Within GGA-PBEsol, Ir randomly substituted for Ru in Ru in No. 194 (6.2 per 100 lattice sites) is found to have a typical distance from Ir to the nearest Ir of 3.59 Å, a typical distance from Ir to the nearest Ru of 2.63 Å and a typical distance from Ru to the nearest Ru of 2.62 Å.